{"compound": "free-standing Hf0.5Zr0.5O2 slab (parent phase: polar orthorhombic Pca21, orientation: (111), cation layers: 3)", "system": "polarized along c, alternating planes of hafnium and zirconium, 4 oxygen per 45 Å² of each face exchanged for 2 fluorine apiece", "method": "one-shot HSE06 on r2SCAN+rVV10 orbitals and geometries", "remark": "not checked against measurements; it may have no barrier to the lower form; only metastable; the k-mesh can miss a band edge", "ionization energy I at the face with positive polarization charge [eV]": 10.25, "ionisation energy at the polarisation's negative face [eV]": 10.08, "χ (P⁺ surface) [eV]": 4.12, "electron affinity of the negative polar surface [eV]": 3.95, "computed bandgap (counting any surface states) [eV]": 6.13}